Simulation summary

optB88-vdW//r2SCAN+rVV10 run on amorphous Si3N4 with 4.3 NH2 and 4.3 NH per nm², reaction N-H* + Ta(NtBu)(NMe2)3 → N-Ta(NHtBu)(NMe2)3* (Ta(NtBu)(NMe2)3 = (tert-butylimido)tris(dimethylamido)tantalum), 1.16 nm² cell (remark: not checked against measurements; its edge-sharing tetrahedra may be unusually reactive; one patch of a glass that a learned potential made; the slab has a lower form) finished: reaction energy from the separated reactants to the adsorbed products = -1.57 eV